Calculated properties

At the HSE06 ΔSCF on r2SCAN geometries level, an O atom (of a hydroxyl; neighbours In at 2.12 Å (which has 6 O), In at 2.28 Å (5 O); H at 0.984 Å; 0.98 Å from the defect) at interstitial H (charge -1; as a hydroxyl; nearest metals Ga at 2.4 Å, In at 2.5 Å, In at 2.6 Å, Ga at 2.9 Å and In at 3.1 Å) in amorphous In-Ga-Zn oxide (In:Ga:Zn = 3:1:1) (remark: a learned potential made the glass; it may ionize in a larger cell; metals trap two of the electrons, and in HSE06 such forms are almost never as stable as charge +1; includes a lasting rearrangement of the glass; without the cell's charged background, about 0.2 eV higher per unit of positive charge) shows an O 1s binding energy relative to the average for oxygen in the defect-free film of 0.16 eV.
At the LAK on r2SCAN geometries level, an O atom (bonded to 4 In; 3.17 Å from the defect) at interstitial H (charge -1; as a hydroxyl; nearest metals In at 2.5 Å, In at 2.6 Å, In at 2.6 Å, Ga at 2.7 Å and Zn at 3.0 Å) in amorphous In-Ga-Zn-O (In:Ga:Zn = 5:1:3) (remark: such values missed their lab check; a learned potential made the glass; it may ionize in a larger cell; metals trap two of the electrons, and in HSE06 such forms are almost never as stable as charge +1) shows a ¹⁷O quadrupolar coupling constant C_Q of -2.76 MHz.
At the transition-state theory on RPBE//r2SCAN+rVV10 level, the etch step *GaCl2 + HCl(g) → *GaCl2-Cl + H (on 1 As), where Cl is shared with Ga (HCl splitting its H-Cl bond; once the site has reacted with 2 HCl) on uncovered GaAs (110) crystal face (cell area 1.35 nm²) (remark: not checked against measurements; the molecule first splits at other atoms) shows a log10 of the reaction rate per free site in s⁻¹ from the gas phase at 1 Torr and 25 °C of -5.0, a log10 of the reaction rate per free site in s⁻¹ from the gas phase at 1 Torr and 250 °C of -1.8, a log10 of the reaction rate per free site in s⁻¹ from the gas phase at 1 Torr and 600 °C of 0.1, a log₁₀ k at 25 °C from an intermediate, k in s⁻¹ of -1.8, a log₁₀ k at 250 °C from an intermediate, k in s⁻¹ of 4.5 and a log₁₀ k at 600 °C from an intermediate, k in s⁻¹ of 7.9.
At the HISS + one-dimensional multiphonon theory with HSE06 coupling level, Zr on Ga's site next to a vacancy of O in beta-Ga2O3 in C2/m (on the Ga site with 6 O neighbours at a mean 2.00 Å and the O site with 3 Ga neighbours at a mean 1.87 Å, net spin 1 μB at charge +2 and 0 μB at charge +1, in a metastable form at charge +2) (remark: one charge is never the lowest (negative U); the pair isn't bound at some charges; the host also self-traps holes; the repulsion is overstated; such values missed their lab check badly, and real capture can be far faster) shows a direct NMP hole capture cross section, 300 K, charge state +1 of 1.5e-21 cm².
According to transition-state theory on r2SCAN+rVV10, the reaction C5H5* → C5H4* + H* (ligand's decomposition on a metal; following CpH → C5H5* + H) on clean Al(111) (1.10 nm² supercell) (remark: a lower path may exist) has a log10 of the rate coefficient for crossing the barrier, in s⁻¹, at 100 °C of -11.7, a log10 of the rate coefficient for crossing the barrier, in s⁻¹, at 200 °C of -6.4, a log10 of the rate coefficient for crossing the barrier, in s⁻¹, at 300 °C of -2.9 and a log10 of the rate coefficient for crossing the barrier, in s⁻¹, at 400 °C of -0.4.
According to binary-encounter-Bethe (BEB) theory on G0W0 levels//ωB97X-D3(BJ), gaseous TMDSO (name: 1,1,3,3-tetramethyldisiloxane) (remark: this method missed its lab check) has a maximum total electron ionization cross section σ_max of 21.4 Å².
According to DFT-HSE06, a Pd interstitial in zincblende CdTe in #216 (remark: a lower state may be missing; this method missed its lab check on levels) has an emission linewidth at 300 K for electron capture by the +1 charge state of 0.24 eV.
At the HSE06 ΔSCF on r2SCAN+rVV10 geometries level, an N atom (in C4H13N2Si; bonded to 2 C and Si; accepting an H bond from O) of the adsorbed product of the step O-H* + SiH(NMe2)3 → O-SiH(NMe2)2* + HNMe2 on surface-hydroxylated anatase TiO2(001) (4.7 OH_t/nm²) (adsorbed at a surface density of 0.78 × 10¹⁴ per cm²) (remark: not checked against measurements; the real surface's full reconstruction is left out; the product may have lower forms) shows a N 1s core-level shift relative to N bonded to 2 C and Si in gas-phase SiH(NMe2)3 of 0.62 eV.
At the HISS + one-dimensional multiphonon theory with HSE06 coupling level, a pair made of a Ti substitutional on Hf and the O vacancy in baddeleyite-type HfO2 (4-coordinate O site, mean O–Hf bond length 2.20 Å, spin-only moments 1 μB (charge -1) and 2 μB (charge -2)) (remark: such values missed their lab check badly, and real capture can be far faster) shows a σ_n(T = 300 K) for direct multiphonon capture of an electron at a defect of charge -1 of 3.7e-17 cm².
According to optB88-vdW//rev-vdW-DF2, the decomposition of surface-bound SiHF to surface-bound SiH and F on Si-terminated ZrSi2(021) (c < a < b) (remark: not checked against measurements) has an energy of reaction with all species adsorbed separately of -0.33 eV.
According to HSE06 on r2SCAN+rVV10 geometries, polar orthorhombic (Pca21) ZrO2 ((101) thin film, 0% epitaxial strain, lowest unconstrained path found for ferroelectric switching of 32 f.u.) (remark: not checked against measurements; its saddle is one of uniform reversal) has an activation barrier for ferroelectric switching of 41.3 meV per formula unit.
At the ωB97M-V/SMD//B3LYP-D4 with no outer waters level, [Ag(C3H2O4)2]3- in aqueous media (linear, singlet, ligand bound by 2 carboxyl O; ligand, in any protonation state: malonate) shows a Wiberg bond index (WBI) for Ag–O(carboxyl) of 0.23.
At the DD-RSH-CAM level, Cd on Al's site in AlSb in F-43m shows a d_NN(Cd–Sb) at q = 0 of 2.74 Å, an off-center displacement of Cd (charge state 0) of 0.08 Å, a d_NN(Cd–Sb) at q = -1 of 2.76 Å and an off-center displacement of Cd (charge state -1) of 0.02 Å.
At the r2SCAN ΔSCF on r2SCAN+rVV10 geometries level, a C atom (in a molecule with no bond to the surface; bonded to 3 H and N) of intact adsorbed HNEtMe on hydroxylated α-cristobalite SiO2(101) (single silanols, 4.9 OH/nm²) (adsorbed at a surface density of 0.61 × 10¹⁴ per cm²) (remark: not checked against measurements; at best metastable, as a reacted form is lower) shows a core-level C 1s binding-energy shift (relative to C bonded to 3 H and N in gaseous HNEtMe) of 0.37 eV, an initial-state part of the C 1s shift (relative to C bonded to 3 H and N in gaseous HNEtMe) of 1.02 eV and a final-state (screening) part of the C 1s shift (relative to C bonded to 3 H and N in gaseous HNEtMe) of -0.65 eV.
At the r2SCAN+rVV10//rev-vdW-DF2 level, the reaction Ta(CH3OH)N* → TaN* + CH3OH* on N-terminated ε-TaN(10-11) (remark: the same calculation in rev-vdW-DF2 missed its lab check) shows a forward barrier E_a,fwd, referenced to the adsorbed reactant of 0.99 eV.
According to PBE0-D3(BJ)/SMD//B3LYP-D4, the aqueous cleavage of the Si-Si bond of SiH(OSiH3)(SiH3)-SiH3 (a cluster model of silicon's native oxide) by acid hydrolysis with H3O⁺ (direct reaction in 1 M etchant without forming an adduct, 3 extra explicit solvent waters) (remark: this method missed its lab check; the change with temperature is unreliable; probably too high, as the hydronium must stay beside the bond) has a log₁₀(k_TST/s⁻¹) per bond (80 °C, [etchant] = 1 M) of -12.7 and a log₁₀(k_TST/s⁻¹) per bond (160 °C, [etchant] = 1 M) of -9.9.